Simulation summary

1. Ti adatom at a close-packed W(110) step: transition-state theory on RPBE with r²SCAN+rVV10's prefactor (remark: the same calculation in r2SCAN+rVV10 missed its lab check on barriers) rate per path of hopping along the step's foot (25 °C) 1200 s⁻¹, rate per path of hopping along the step's foot (100 °C) 98000 s⁻¹, rate per path of hopping along the step's foot (250 °C) 1.4e+07 s⁻¹, rate per path of hopping along the step's foot (400 °C) 2.2e+08 s⁻¹